Simulation summary

compound, symmetry, case, theory, remark, result
Mg₅Ag₄Cu, P4/mmm, -, GGA-PBEsol, doubtful, density of states within about 0.4 eV of the Fermi level 0.269 states/eV per atom
Zr₆AlO (112̄0) surface, R3̄, film thickness 12.5 Å, HISS, -, calculated band gap 0.00 eV